First-principles data

Q: What does r²SCAN give for a La4PdO7(010) slab (C2/m, monoclinic) (La4PdO7 termination above La4PdO7)?
A: The tensile surface stress averaged over directions is 1.2 N/m.

Task: estimate the r2SCAN+U+rVV10 result for the (010) surface of RbTiBr3 (P-1) (ending in RbBr over 2 Br).
Answer: tensile surface stress averaged over directions 0.0 N/m